Computed values

formula; symmetry; system; method; remark; γ_surf [J/m2]
hexagonal Ti3Co2Cu3(10-10) surface; #189; film 16.8 angstroms in thickness; SCAN+rVV10; doubtful: it includes the strain energy of another functional's geometry; 2.96
cubic RuFeRhGa(110) surface; #216; film 8.4 angstroms in thickness; WC; doubtful: it includes the strain energy of another functional's geometry; 2.40
NaAuO2; Cmcm; (100) surface, 5.4 Å film; r2SCAN meta-GGA; -; 0.31
monoclinic ordered CdS0.4Se0.6(100) surface; #5; film 14.2 angstroms in thickness; MACE-MPA-0 (machine-learned potential); -; 0.56
tetragonal TaAsO5(100) surface; #85; film 10.0 angstroms in thickness; DFT (PBEsol); -; 1.21
orthorhombic K2LiGaAs2(110) surface; #64; film 9.6 angstroms in thickness; r2SCAN meta-GGA; -; 0.44
orthorhombic TaSn2(100) surface; #70; film 8.4 angstroms in thickness; HSE06 hybrid DFT; doubtful: it includes the strain energy of another functional's geometry; 1.52
Zr3TaC2N2; R-3m; (11-20) surface, 4.8 Å film; r2SCAN meta-GGA; -; 3.30